m-ZrO2, Ru-on-Zr substitution, net magnetization 0 μB (q = -2), 1 μB (q = -3) by HSE06 (remark: a lower electronic state was found; one charge is never the lowest (negative U); one vibration describes it poorly; such barriers missed their lab check, and real ones can be far lower) => classical electron-capture energy barrier from the crossing of the configuration-coordinate curves, initial charge -2 0.99 eV
substitutional Mn at a site 2.1 Å below the Mo(110) surface by BEEF-vdW on rescaled rev-vdW-DF2 geometries (remark: the same calculation in rev-vdW-DF2 missed its lab check on pure metals) => energy change on replacing one Mo with Mn (free-atom Mn and solid Mo references) -2.93 eV, energy change on moving the impurity to this site from an equivalent site 4.4 Å below the surface -0.05 eV